compound, symmetry, method, result
BeMgSn2As4, I-42m, DFT-r2SCAN, computed smallest direct gap 0.550 eV
K2PdS2, "Cmc2_1, orthorhombic", DFT-r2SCAN, lowest optical phonon at the zone centre (negative if imaginary) 24.27 cm⁻¹